compound, symmetry, case, functional, B_0 [GPa], experimental value
In2Al4N5P, P3m1, -, MACE-MPA-0 (machine-learned potential), 138, -
GaAl₂Bi₃, "P3m1, #156", -, DFT (r2SCAN), 44, -
BaAgTeF, "P4/nmm, #129", -, DFT (PBEsol), 49, -
ScZnIn₂, "P4/mmm, #123", -, MACE-MPA-0 (machine-learned potential), 61, -
In5GaSb6, C222, -, PET-MAD-S 1.6 (machine-learned potential), 44, -
face-centered cubic gold, -, -, DFT (PBEsol), 175, bulk modulus 171 GPa
Mg₃Zn₄Te₇, "Cm, #8", same cell size and shape as Cd₃Zn₄Te₇, hybrid DFT (HSE06), 39, -
CaBePH, "P3m1, #156", -, DFT (r2SCAN), 74, -
Hf₆ZnAl₅, "Cmmm, #65", -, PET-OMat-S (machine-learned potential), 102, -
Fe5Mn3, I4/mmm, -, MACE-MPA-0 (machine-learned potential), 107, -
diindium selenide, "Pn3̄m, #224", -, SOGGA11, 11, -
Al₂TeS₄, "C2/m, #12", same cell size and shape as In₂TeS₄, r2SCAN+D3(BJ), 9, -
LaCu6As2, P4/mmm, -, PET-OMAD-S (machine-learned potential), 102, -
RhIn₂, "Fm3̄m, #225", -, PET-MAD-S 1.6 (machine-learned potential), 102, -
V2WAl, P42/mmc, -, PET-OMat-S (machine-learned potential), 178, -
OsPt₄Ni₃, "I4/mmm, #139", -, DFT (r2SCAN), 250, -